DFT results

C on Si's site next to P on Si's site in 4H-SiC [P63mc] (4H polytype, charge 0, spin 1/2, on the quasi-cubic site of Si and the quasi-cubic site of Si, about C1 symmetry, nucleus: C with 3 C at 1.56 to 1.57 Å, part of the defect and with the most spin) was studied in DFT-HSE06 (remark: this charge is never the stable one), where its ¹³C hyperfine A-tensor eigenvalue closest to zero equals 66.7 MHz, its A(¹³C) principal value (second largest in magnitude) equals 66.8 MHz, its ¹³C hyperfine tensor eigenvalue with the largest absolute value equals 247 MHz and its core spin-polarisation contribution to the ¹³C Fermi contact term equals -72.3 MHz.

The Be_C-Be_C associate in cubic diamond (carbon) (charge 0, spin 1, about C3v symmetry, nucleus: C with 4 C at 1.54 Å, 2.45 Å from the atom with the most spin, mean of 6 alike) was studied in DFT-HSE06, where its ¹³C hyperfine A-tensor eigenvalue closest to zero equals 4.70 MHz, its A(¹³C) principal value (second largest in magnitude) equals 4.86 MHz, its ¹³C hyperfine tensor eigenvalue with the largest absolute value equals 11.0 MHz and its core spin-polarisation contribution to the ¹³C Fermi contact term equals -2.10 MHz.